DFT results

formula; symmetry; case; functional; remark; highest-frequency Γ mode without LO–TO splitting [cm^-1]
MnFe2Pt; R-3m; same cell size and shape as MnFe2Ni; r2SCAN; without LO-TO splitting; 352
Ba3Ag2Cd2As4; P-3m1; -; MACE-MPA-0 (machine-learned potential); without LO-TO splitting; 155
AgAsCO; P21/m; -; LDA; without LO-TO splitting; 1940
D022 TaPd3; I4/mmm; ε_biax = +1.5% in the (001) plane; PBEsol; without LO-TO splitting; 204
ZrRhPdAu; Pmmm; +0.8% strain applied along the [010] axis; HSE06; without LO-TO splitting; 195
GaAlB2P4; Amm2; ε_biax = -1% in the (001) plane; PBEsol; without LO-TO splitting; 680
Ga2Al2N3As; P3m1; -; PBEsol; without LO-TO splitting; 670
La2Pd2O3N; Fmmm; -; PBEsol; without LO-TO splitting; 679
Rb2NaZnF6; I4/mmm; on the lattice of K2NaZnF6; r2SCAN; without LO-TO splitting; 485
TiNbRu2; P4/mmm; [100], [001] shear strain component = +1.2%; r2SCAN; without LO-TO splitting; 257
TaSbV2O10; Amm2; -; PBEsol; without LO-TO splitting; 985
SrPb2O2I2; C2/m; ε_biax = +2% in the (001) plane; rVV10; without LO-TO splitting; 382